First-principles data

Within DFT-HSE06, a Sn-for-Zn substitution (Sn(Zn)) in zinc blende ZnTe (most stable geometry for each charge state) (remark: not checked against measurements) is found to have a (+/2+) CTL above the VBM of 0.72 eV, a dε(+2/+1)/dP, referenced to the VBM of 0 meV/GPa and a d(EC − ET)/dp, +2/+1 level of 110 meV/GPa.